DFT results

B6As2PSb3 (P31m) by HSE06 hybrid DFT (remark: doubtful: it includes the strain energy of another functional's geometry) -> mixing energy relative to B2PSb and B2AsSb in the P3m1 structure -4.676 meV atom⁻¹